First-principles data

1. monoclinic ordered Ge$_{0.75}$Si$_{0.25}$O$_{2}$ in C2/m, #12: MACE-MPA-0 (machine-learned potential) volume 9.3 Å³/atom